Simulation summary

a-SiO2 terminated by OH at an areal density of 4.1 nm⁻², band of the Si-O stretch of O bonded to Mo and Si (mixed with the Si-O stretch of OH bonded to Si; 2 modes per cell) at the reacting site after the step O-H* + (O)2MoCl3* → (O)3MoCl2* + HCl (earlier: MoCl5 binds at O-H and loses Cl as HCl, then the grafted group loses Cl as HCl to another O-H), 1.5 nm² supercell / PBEsol (remark: one small patch, and a learned potential made the glass; the product may have lower forms) / mean bond length ⟨r⟩ of the stretching bonds: 1.647 Å
clean Si(001)-2×1, band of the symmetric Ge-H stretch of GeH2 bonded to two Ge (one mode per cell) at the reacting site after the step Ge2H6(g) → Ge2H5* + H* (at the two atoms of one dimer (bare Si and bare Ge)), 2.4 nm² cell / r2SCAN+rVV10 (remark: the product may have lower forms) / mean bond length ⟨r⟩ of the stretching bonds: 1.533 Å / bond-projected interatomic force constant in Cartesian coordinates: 15.6 eV/Å²
(0001) surface of β-Si3N4 bearing 6.0 NH2 and 6.0 NH per square nanometer, band of the antisymmetric C-H stretch of CH2 bonded to C and Ru (2 modes per cell) at the reacting site after the step Ru(dmbd)(CO)3 → Ru(dmbd)(CO)2* + CO (dmbd = 2,3-dimethylbutadiene), 1.5 nm² supercell / r2SCAN+rVV10 (remark: the product may have lower forms) / mean bond length ⟨r⟩ of the stretching bonds: 1.087 Å / bond-projected interatomic force constant in Cartesian coordinates: 31.6 eV/Å²
a-InGaZnO4 terminated by OH at an areal density of 6.9 nm⁻², band of the O-H stretch of weakly hydrogen-bonded OH bonded to Ga and In (one mode per cell) at the reacting site after the step O-SiH2(NEt2)* + H2O → O-SiH2(OH)* + HNEt2 (earlier: SiH2(NEt2)2 binds at O-H and loses NEt2 as HNEt2), 1.2 nm² supercell / rev-vdW-DF2 (remark: one small patch, and a learned potential made the glass; the product may have lower forms) / mean bond length ⟨r⟩ of the stretching bonds: 0.979 Å